Simulation summary

- C₄H₅IN₂O (P-1, No. 2), at 4 GPa: HSE06+BSE exciton binding energy (lowest direct state) 1.147 eV, real part of the complex refractive index at 589 nm with excitonic effects 2.055
- ZrSnSi₂O₈ (I-4, No. 82): HSE06+BSE exciton binding energy (lowest direct state) 0.626 eV, lowest bright exciton energy 4.191 eV, E_onset (α = 10 μm⁻¹) 4.098 eV, 589 nm reflectivity 11.99 %, n at 589 nm 2.059